Simulation summary

Formula; Space group; System; Functional; Remark; Result
Si(100)-(2×1), with one H on each dimer atom; -; "surface Si atom (bonded to H and 2 Si, and to Sn of the adsorbate; level with the adsorbate-free surface's top heavy atom) beside reacted SnCl4 (split into Cl3Sn (on Si) and Cl (on Si)), coverage 0.85 per nm²"; r2SCAN on r2SCAN+rVV10 geometries; other products may be lower; "ground-state QTAIM charge of Si 0.45 e; final-state Bader charge of Si, including the core-hole charge -0.54 e"
dissociation step *CF2CO → *CF2 + *CO on the (211) facet of Ir; -; -; RPBE//rev-vdW-DF2; not checked against measurements; ΔE_r (each adsorbed species calculated separately) -2.33 eV
indium gallium zinc oxide; P2/m; F(O)–N(O), cation-ordered supercell, global-minimum configuration found per charge state; DFT (r2SCAN); "its two charges lie on unlike sites or axes; not checked against measurements"; "(0/+1) CTL above the VBM 0.67 eV; pressure coefficient of the (+1/0) charge transition level with respect to the valence band edge -22 meV/GPa; pressure dependence of the (+1/0) level depth below E_C, d(E_C − E_T)/dP 42 meV/GPa"
amorphous indium gallium oxide with an atomic In:Ga ratio of 1:5; -; "Ga atom (bonded to 4 O; 3.12 Å from the defect) at interstitial H (charge -1; as a hydroxyl; nearest metals Ga at 2.5 Å, Ga at 2.5 Å, Ga at 2.7 Å, Ga at 3.0 Å and Ga at 3.1 Å)"; DFT (r2SCAN); "not checked against measurements; a learned potential made the glass; metals trap two of the electrons, and in HSE06 such forms are almost never as stable as charge +1; includes a lasting rearrangement of the glass; without the cell's charged background, about 0.2 eV higher per unit of positive charge; with the core hole its sign may differ"; "Ga 1s XPS binding energy shift (initial-state approximation) referenced to the mean of all Ga sites in the defect-free film 0.31 eV; initial-state gallium 1s core-electron binding energy minus that of the same atom without the defect 0.04 eV"
SiBrI3* → SiI3* + Br* on the Si-terminated C54-TiSi2(111) surface; -; -; rev-vdW-DF2; "this method missed its lab check; only an estimate, as no saddle converged"; "forward activation barrier from the adsorbed reactant 0.22 eV; apparent activation barrier, referenced to the gas-phase reactant -0.53 eV"
bare Ru(0001) slab; -; "surface Ru atom (bonded to 2 H and 9 Ru; level with the adsorbate-free surface's top heavy atom) beside reacted SiH3(NEt2) (split into C4H10NSi (on Ru) and 3 × H (on Ru)), coverage 0.99 × 10¹⁴ cm⁻²"; PBEsol ΔSCF on r2SCAN+rVV10 geometries; "its lab check passed, but had no case like this; other products may be lower"; "binding energy of the Ru 3d5/2 photoemission line (zero at the Fermi level, calibrated using one measured line) 279.72 eV; ΔE_B(Ru 3d5/2) relative to the substrate line -0.28 eV"
gas-phase dissociative ionization e⁻ + Co(OMe) → Co + OCH3⁺ (rearranged) + 2 e⁻; -; -; CCSD(T)//ωB97X-D3(BJ); "not checked against measurements; a ground state's spin is unsure"; thermochemical threshold at 0 K 10.36 eV
substitutional F at the Mo site 1.2 Å below the Si-terminated (10-11) surface of hexagonal MoSi2; -; F moves off-site on relaxation; RPBE on rescaled rev-vdW-DF2 geometries; "the same calculation in rev-vdW-DF2 missed its lab check on pure metals; metastable, as the impurity lies lower away from the site"; "substitutional formation energy E_f (μ_F from gaseous HF minus 1/2 H2, μ_Mo from bulk solid Mo) 1.78 eV; segregation energy E_seg with respect to the same type of site at a depth of 4.6 Å (negative if this site is favoured) -2.25 eV"